DFT results

When the reaction SiBr3Cl* → SiBr3* + Cl* on Mo/Si-terminated tetragonal MoSi2(110) is calculated with rev-vdW-DF2 (remark: the barrier may be too low, as DFT didn't follow the whole path), the length of the breaking Cl-Si bond in the transition state is 3.82 Å, the ν‡ (magnitude of the imaginary frequency, fixed slab) is 8 cm⁻¹, the Q<sub>ads</sub>^TS (Bader, net) is -1.01 e and the zero-point energy contribution to the forward activation barrier is -0.01 eV.